compound; case; theory; remark; barrier height for (0 0 1) in-plane migration [eV]
SiC; Co migration by the interstitial mechanism, 4H, charge +1, unpaired electrons: 2; r²SCAN; this method missed its lab check; 1.98